compound	symmetry	system	measured	method	remark	result
YCoC	P42/mmc	B(C), 1 in 8	-	PBEsol+DMFT	-	largest paramagnetic-state d-shell local moment at long times 0.835 μB; largest instantaneous d-electron local moment 1.580 μB
Rb2NaMnH6(11-20) surface	P-3m1	11.9 Å film	-	r2SCAN	-	computed E_g 0.24 eV
Ba2HgO2Br2(010) surface	C2/m	8.5 Å film	-	r2SCAN+D4	doubtful: it includes the strain energy of another functional's geometry	E_surf 0.53 J/m2
Cs2SnCl6(10-10) surface	P-3m1	6.2 Å film	bulk Cs2SnCl6 (vacancy-ordered double perovskite, Fm-3m): band gap 3.9 eV	LDA	-	computed minimum direct band gap 2.762 eV
W2MoSe2Te4	P-6m2	neutral W(Te) (site 2 of 2), 36-atom cell	-	HSE06	doubtful	total magnetic moment per cell 0.500 μB; largest local magnetic moment (spin contribution) 0.173 μB
Ba2PbF6(100) surface	Immm	8.6 Å film	-	LDA	-	VBM depth below vacuum 5.93 eV
Cs2Rb2Na4Se3S	I4mm	-	-	PBEsol	-	ΔE_mix vs. P4mm CsRbNa2S2 and P4mm CsRbNa2Se2 3.469 meV per atom; hole eff. mass (directional harmonic avg.) 1.112 m_0
Ti2IrO5(001) surface	C2/m	9.7 Å film	-	HSE06	-	VBM depth below vacuum 4.69 eV
HfGe5N8	R-3m	P(N) (next to 4 Ge), 1 in 16	-	r2SCAN	-	ΔE_sub 2.08 eV
Cs2ZnSnTe4	I-42m	-	-	PET-MAD-S 1.6 (machine-learned potential)	without LO-TO splitting	top zone-centre optical mode 197 1/cm
Ag2HgGeTe4(100) surface	I-42m	15.8 Å film	-	r2SCAN+D3(BJ)	-	electron affinity 4.93 eV
YZnFeO6	P312	-	-	WC	-	largest local magnetic moment (spin contribution) 2.149 μB
Ir4CuAl5	P4/mmm	-	-	OFR2	doubtful: it includes the strain energy of another functional's geometry	E_form -0.81 eV/atom
FrCdP	P4/nmm	-	-	HSE06	-	V/N 31.9 A^3/atom
Ba2Ag3ZnAl4	P-4m2	neutral V(Zn), 40-atom cell, from the pure elements	-	rev-vdW-DF2	doubtful: it includes the strain energy of another functional's geometry	formation energy 1.12 eV
CdHg3ZnTe5(100) surface	Imm2	4.5 Å film	-	r2SCAN	-	electron affinity 3.56 eV
Hf2Ga2Al	P4/mbm	neutral Ga vacancy, 40-atom cell	-	TM	-	average DOS within approximately ±0.4 eV of the Fermi level 0.473 states/eV per atom
YAu2In	P63/mmc	-	-	r2SCAN	-	unit-cell parameter a 4.719 angstrom; c-axis lattice parameter 9.011 angstrom; theoretical density 11.42 g/cm3; average nearest-neighbor distance 2.902 angstrom; closest atom–atom distance 2.844 angstrom
Fr2ThI6	P-3m1	(10-10) surface, 14.5 Å film	-	PBEsol	-	electron affinity 2.41 eV
Pt5S8Se2	P-3m1	Cl(S) (site 1 of 4), 1 in 24	-	r2SCAN+D3(BJ)	-	computed widest band gap in the vicinity of the Fermi level 0.347 eV; computed energy of the lowest unoccupied state relative to the highest occupied state 0.000 eV
CaLaAuZn(110) surface	F-43m	10.3 Å film	-	r2SCAN+SOC	-	computed E_g 0.00 eV
CsVI3(10-10) surface	P63/mmc	6.9 Å film	-	mBEEF	not the ground state	largest local magnetic moment (spin contribution) 2.703 μB
D024 TiPt3	P63/mmc	(0001) surface, 6.7 Å film	-	HSEsol	-	computed E_g 0.00 eV
Mg4MnPd5	P4/mmm	-	-	SevenNet-l3i5 (machine-learned potential)	not the ground state	bulk elastic modulus 120 GPa
Ba2Pt3PdGa4	C222	neutral V(Ga) (site 2 of 3), 30-atom cell	-	MVS	-	average DOS within approximately ±0.4 eV of the Fermi level 0.492 states/eV per atom
SnGe2(001) surface	Imma	12.0 Å film, hydrogen-capped	-	PBEsol	-	VBM depth below vacuum 4.13 eV
Ti2Ta2Ge3Si5	C2	neutral V(Si) (next to 1 Ge, 4 Si, 3 Ta and 2 Ti), 24-atom cell, from the pure elements	-	r2SCAN+SOC	doubtful: it includes the strain energy of another functional's geometry	formation energy 1.89 eV
LiCrSe2	P-3m1	-	-	PBEsol	-	largest local magnetic moment (spin contribution) 2.910 μB
Au2CuSn3(100) surface	C2/m	6.5 Å film	-	HSE06	doubtful: it includes the strain energy of another functional's geometry	E_surf 0.81 J/m2
Sc8Si4TeSe3	R-3m	-	-	PBEsol	-	V/N 20.4 A^3/atom
MgHg2ZnS4(11-20) surface	R3m	10.1 Å film	-	AM05	doubtful: it includes the strain energy of another functional's geometry	E_surf 0.36 J/m2
TiNbW2N4	Amm2	C substituting for N (next to 2 Nb, 1 Ti and 3 W), 1 in 12	-	r2SCAN	-	unit-cell parameter a 2.886 angstrom; lattice parameter b 5.638 angstrom; c-axis lattice parameter 10.01 angstrom; mean dopant-site bond length (CN = 6) 2.182 angstrom; atomic volume change ΔΩ/Ω_0 0.301 %